Computed values

## monoclinic Cu2ZrSTe2 [C2/m]
HSEsol results
electron effective mass: 0.96 m0

## orthorhombic Cs2CaICl3 [Immm]
M06-2X results
calculated Eg: 7.21 eV

## LaTlSeTe [R3m], (11-20) surface, 6.7 Å film
rSCAN results
remark: doubtful: it includes the strain energy of another functional's geometry
surface formation energy: 0.58 J/m2

## KUF6 [R-3], (11-20) surface, 3.8 Å film
r2SCAN results
IP: 6.74 eV

## cubic DyAgCu4 [F-43m]
MS0 results
remark: doubtful
D(E) averaged from about 0.4 eV below to about 0.4 eV above EF: 1.030 states/eV per atom
electron spin polarization in an energy window around EF: -54.35 %

## orthorhombic Co4PtNi3 [Pmma], neutral vacant Co site (VCo) (site 2 of 2), relative to the pure elements, supercell of 32 atoms
MACE-MPA-0 (machine-learned potential) results
ΔEf: 1.38 eV

## tetragonal MgPt2In [P4/mmm]
AM05 results
D(E) averaged from about 0.4 eV below to about 0.4 eV above EF: 0.304 states/eV per atom

## Ti3Ta3GeSi2 [P-62m]
PBEsol results
elastic modulus C33: 258.3 GPa
elastic modulus C44: 115.7 GPa
maximum phonon frequency at Γ (simulation cell): 426.2 cm^-1
VRH Poisson's ratio: 0.287
longitudinal sound velocity vl (polycrystalline): 5.684 km/s
polycrystalline shear wave velocity: 3.106 km/s

## monoclinic Ga3AlSb4 [Pm]
PBEsol results
calculated ε(lowest unoccupied) − ε(highest occupied): 0.100 eV

## monoclinic Hf7TiSn4 [C2/m]
r2SCAN results
D_calc: 11.71 g/cc
mean NN distance: 2.883 Å
cell parameter a: 14.56 Å
unit-cell edge length b: 4.970 Å
cell length c: 8.609 Å
cell angle beta (conventional cell): 126.2 °

## RbAgBr3 [I4/m]
BEEF-vdW results
heat of formation: -1.07 eV per atom

## Sc4RhPd2Au [R-3m], neutral Pd-on-Au antisite, 32-atom cell, from the pure elements
PBEsol results
ΔEf: -0.11 eV

## wurtz-stannite Ag2CdGeS4, Re dopant on a Ge site (ReGe), 1 out of 4
PBEsol results
M_tot per cell: 1.074 μB
largest atomic spin magnetic moment: 0.472 μB

## orthorhombic Nb8AsP7 [Amm2], C dopant on a P site (CP) (site 3 of 5), 1 out of 14
r²SCAN+SOC results
remark: doubtful: it includes the strain energy of another functional's geometry
energy of substitution: 2.57 eV

## monoclinic Ba2Sc2Au2Te3Se3 [Pm]
PBEsol results
atomic volume: 27.6 A^3/atom

## tetragonal Zr3Mn2Zn [P4/mmm], (101) slab, film thickness 6.0 Å
PBEsol results
electron work function: 3.73 eV